Calculated properties

- FeIrMn2 (space group No. 225), uniaxial strain ε = +0.5% along [001]: GGA-PBE magnetic moment per atom 1.76 Bohr magnetons per atom